Q: What does r2SCAN+rVV10 give for the ligand transfer F* + GeCl4 → Cl* + GeFCl3, which hands Cl to a top Al atom (originally bonded to 2 O and 2 F) on fluorinated α-Al2O3(0001), with 10.2 F per nm² (1.37 nm² cell) (remark: the starting site has a lower form)?
A: The length of the newly formed Cl-Al bond in the product is 2.06 Å.